DFT results

[LAK on r2SCAN geometries] GaN (P63mc) at a doping level of 1.2×10²¹ cm⁻³ (2.78% substitution of N by Bi), periodic dopants in the neutral charge state, lattice vectors of the r2SCAN-relaxed undoped host, spin-orbit effects omitted (remark: not checked against measurements; other states lie between the host-like edges): calculated gap between the doped cell's filled and empty bands (at the sampled k-points) = 1.222 eV